Computed values

Q: What does HSE06 on r2SCAN geometries give for an O atom (bonded to 1 In, 1 Ga and 2 Zn; to 2 In, 1 Ga and 1 Zn without the defect; 3.93 Å from the defect) at an O vacancy holding one H (charge +1; as H on metal; the missing O was bonded to 3 In; nearest metals In at 2.0 Å, In at 2.1 Å, In at 2.3 Å, Zn at 3.1 Å and In at 3.1 Å) in amorphous InGaZnO4 (remark: such values missed their lab check; a learned potential made the glass)?
A: The quadrupole coupling C_Q of ¹⁷O is -3.93 MHz.